Calculations on Ba$_3$O$_6$RhSc [R-3c] (evaluated at temperature T = 300 K) with DFT (r2SCAN) yield a frequency below which heat is carried in 100 nm grains (50%) of 82 cm-1 and a frequency below which heat is carried in 100 nm grains (90%) of 277 cm-1.

With DFT (r2SCAN), we obtain for Al$_2$CTe [I-42d] (evaluated at temperature T = 600 K) a frequency below which heat is carried in 100 nm grains (50%) of 80 cm-1 and a frequency below which heat is carried in 100 nm grains (90%) of 276 cm-1.

With r2SCAN+U, we obtain for MnSnTeO6 [P321] (at 600 K) a frequency below which heat is carried in 100 nm grains (50%) of 67 cm-1 and a frequency below which heat is carried in 100 nm grains (90%) of 170 cm-1.

With DFT (r2SCAN), we obtain for IrMnS$_3$ [R-3] (evaluated at temperature T = 600 K) a frequency below which heat is carried in 100 nm grains (50%) of 58 cm-1 and a frequency below which heat is carried in 100 nm grains (90%) of 142 cm-1.

With DFT (r2SCAN), we obtain for GaOSbSr [P6$_3$mc] (evaluated at temperature T = 300 K) a frequency below which heat is carried in 100 nm grains (50%) of 65 cm-1 and a frequency below which heat is carried in 100 nm grains (90%) of 120 cm-1.

Calculations on CoSb2O6 [P42/mnm] (at 600 K) with r2SCAN+U yield a frequency below which heat is carried in 100 nm grains (50%) of 111 cm-1 and a frequency below which heat is carried in 100 nm grains (90%) of 249 cm-1.

With DFT (r2SCAN), we obtain for GdY3V4O16 [C222] (at 300 K) a frequency below which heat is carried in 100 nm grains (50%) of 78 cm-1 and a frequency below which heat is carried in 100 nm grains (90%) of 301 cm-1.

Calculations on Mg$_3$MoN$_4$ [C2/m] (evaluated at temperature T = 300 K) with DFT (r2SCAN) yield a frequency below which heat is carried in 100 nm grains (50%) of 108 cm-1 and a frequency below which heat is carried in 100 nm grains (90%) of 264 cm-1.

Calculations on double perovskite IrLuO$_6$Sr$_2$ (evaluated at temperature T = 300 K) with DFT (r2SCAN) yield a frequency below which heat is carried in 100 nm grains (50%) of 75 cm-1 and a frequency below which heat is carried in 100 nm grains (90%) of 182 cm-1.

Calculations on Al$_3$NO$_3$ [Pnma] (evaluated at temperature T = 300 K) with DFT (r2SCAN) yield a frequency below which heat is carried in 100 nm grains (50%) of 185 cm-1 and a frequency below which heat is carried in 100 nm grains (90%) of 401 cm-1.

With r2SCAN+rVV10, we obtain for ordered GaSb$_{0.5}$P$_{0.5}$ [P-4m2] (evaluated at temperature T = 600 K) a frequency below which heat is carried in 100 nm grains (50%) of 64 cm-1 and a frequency below which heat is carried in 100 nm grains (90%) of 138 cm-1.

With r2SCAN+rVV10, we obtain for K$_3$PaPb$_2$S$_6$ [C2/m] (evaluated at temperature T = 300 K) a frequency below which heat is carried in 100 nm grains (50%) of 38 cm-1 and a frequency below which heat is carried in 100 nm grains (90%) of 167 cm-1.

Calculations on ZrVSi2O7 [C2] (at 600 K) with r2SCAN+U yield a frequency below which heat is carried in 100 nm grains (50%) of 87 cm-1 and a frequency below which heat is carried in 100 nm grains (90%) of 337 cm-1.

Calculations on Ba$_2$BiInS$_5$ [Cmc2$_1$] (evaluated at temperature T = 300 K) with r2SCAN+rVV10 yield a frequency below which heat is carried in 100 nm grains (50%) of 45 cm-1 and a frequency below which heat is carried in 100 nm grains (90%) of 108 cm-1.

Calculations on CeEr$_3$S$_6$ [P2$_1$/m] (evaluated at temperature T = 600 K) with DFT (r2SCAN) yield a frequency below which heat is carried in 100 nm grains (50%) of 52 cm-1 and a frequency below which heat is carried in 100 nm grains (90%) of 109 cm-1.

Calculations on Ge$_3$NiP$_4$ [I-42m] (evaluated at temperature T = 300 K) with DFT (r2SCAN) yield a frequency below which heat is carried in 100 nm grains (50%) of 97 cm-1 and a frequency below which heat is carried in 100 nm grains (90%) of 163 cm-1.

Calculations on double perovskite InO$_6$SbSr$_2$ (evaluated at temperature T = 600 K) with DFT (r2SCAN) yield a frequency below which heat is carried in 100 nm grains (50%) of 72 cm-1 and a frequency below which heat is carried in 100 nm grains (90%) of 549 cm-1.

Calculations on spinel In$_2$O$_4$Zn [Fd-3m] (evaluated at temperature T = 300 K) with DFT (r2SCAN) yield a frequency below which heat is carried in 100 nm grains (50%) of 82 cm-1 and a frequency below which heat is carried in 100 nm grains (90%) of 185 cm-1.

Calculations on Sr3V2O3S4 [P63] (at 300 K) with DFT (r2SCAN) yield a frequency below which heat is carried in 100 nm grains (50%) of 44 cm-1 and a frequency below which heat is carried in 100 nm grains (90%) of 215 cm-1.

With r2SCAN+rVV10, we obtain for TlHoSe2 [R-3m] (at 300 K) a frequency below which heat is carried in 100 nm grains (50%) of 55 cm-1 and a frequency below which heat is carried in 100 nm grains (90%) of 148 cm-1.

With DFT (r2SCAN), we obtain for Sr6ScAl(BO3)6 [R-3] (at 600 K) a frequency below which heat is carried in 100 nm grains (50%) of 63 cm-1 and a frequency below which heat is carried in 100 nm grains (90%) of 213 cm-1.

With DFT (r2SCAN), we obtain for F$_2$O$_9$Sr$_2$Ti$_4$ [C2/m] (evaluated at temperature T = 300 K) a frequency below which heat is carried in 100 nm grains (50%) of 111 cm-1 and a frequency below which heat is carried in 100 nm grains (90%) of 414 cm-1.

With DFT (r2SCAN), we obtain for GeO$_2$ [I-42d] (evaluated at temperature T = 600 K) a frequency below which heat is carried in 100 nm grains (50%) of 78 cm-1 and a frequency below which heat is carried in 100 nm grains (90%) of 218 cm-1.

With r2SCAN+rVV10, we obtain for AgGa$_5$Se$_8$ [P-42m] (evaluated at temperature T = 600 K) a frequency below which heat is carried in 100 nm grains (50%) of 51 cm-1 and a frequency below which heat is carried in 100 nm grains (90%) of 94 cm-1.

Calculations on ordered Mg$_{0.5}$Zn$_{0.5}$S [P-4m2] (evaluated at temperature T = 300 K) with DFT (r2SCAN) yield a frequency below which heat is carried in 100 nm grains (50%) of 84 cm-1 and a frequency below which heat is carried in 100 nm grains (90%) of 158 cm-1.

With r2SCAN+rVV10, we obtain for K2PtAs2 [Cmcm] (at 300 K) a frequency below which heat is carried in 100 nm grains (50%) of 32 cm-1 and a frequency below which heat is carried in 100 nm grains (90%) of 107 cm-1.

Calculations on Hg$_2$INaO$_2$ [P6$_2$22] (evaluated at temperature T = 300 K) with DFT (r2SCAN) yield a frequency below which heat is carried in 100 nm grains (50%) of 40 cm-1 and a frequency below which heat is carried in 100 nm grains (90%) of 114 cm-1.

Calculations on KSb(PO4)2 [R-3] (at 300 K) with DFT (r2SCAN) yield a frequency below which heat is carried in 100 nm grains (50%) of 62 cm-1 and a frequency below which heat is carried in 100 nm grains (90%) of 298 cm-1.

Calculations on As$_2$Sr$_3$ [P-3m1] (evaluated at temperature T = 300 K) with r2SCAN+rVV10 yield a frequency below which heat is carried in 100 nm grains (50%) of 54 cm-1 and a frequency below which heat is carried in 100 nm grains (90%) of 136 cm-1.

With DFT (r2SCAN), we obtain for ordered BeSnAs$_{0.5}$P$_{1.5}$ [C2] (evaluated at temperature T = 600 K) a frequency below which heat is carried in 100 nm grains (50%) of 68 cm-1 and a frequency below which heat is carried in 100 nm grains (90%) of 148 cm-1.

With r2SCAN+rVV10, we obtain for BaCaMgSbAs [Cmc21] (at 300 K) a frequency below which heat is carried in 100 nm grains (50%) of 50 cm-1 and a frequency below which heat is carried in 100 nm grains (90%) of 118 cm-1.

Calculations on CaOSZn [Cmc2$_1$] (evaluated at temperature T = 300 K) with DFT (r2SCAN) yield a frequency below which heat is carried in 100 nm grains (50%) of 82 cm-1 and a frequency below which heat is carried in 100 nm grains (90%) of 203 cm-1.